First-principles data

formula & space group & theory & magnetic moment [μB/atom] \\
\hline
Al6Sr & P4_2/mnm, tetragonal & PBEsol & 0.00 \\
InLaO3 & Imma, orthorhombic & r2SCAN & 0.00 \\